Calculated properties

When substitutional Li on the Pd site in tetragonal LaRhPdGa2 in I-4m2 (substituted fraction x = 1/5) is calculated with r²SCAN+SOC (remark: doubtful: it includes the strain energy of another functional's geometry), the energy of substitution is 1.17 eV.
When substitutional Mn on the Mg site in CaIrO3-type magnesium metagermanate (substituted fraction x = 1/6) is calculated with DFT-PBEsol, the energy of substitution is 3.16 eV.